Computed values

Formula; Symmetry; Theory; Result; experimental value
Sn2InNa; C2221; r2SCAN; energy of formation -0.2 eV/atom; -
Ru2LuSi2; I4/mmm; PBE; net moment 0.0 μB/atom; -
YMnIr; Imma; r2SCAN; volume 18 Å³/atom; -
sodium hydrogen fluoride (NaHF2); I4/m; PBE; net moment 0.0 μB/atom; -
Cs2RbCaCl5; I4/mcm; r2SCAN+rVV10; energy of formation -2.4 eV/atom; -
aluminum iodate (Al(IO3)3); P63; r2SCAN; net moment 0.0 μB/atom; -
InTi3N; Pm-3m; r2SCAN; volume 15 Å³/atom; -
dicesium molybdate (Cs2MoO4); P-3m1; PBE; "density 3.98 g/cm³; energy above competing phases 13 meV/atom; cohesive energy 5.03 eV/atom"; Cs2MoO4 (orthorhombic, Pnma): density = 4.36 g/cm³ (ceramic, 298 K, theoretical density from X-ray lattice parameters, powder XRD)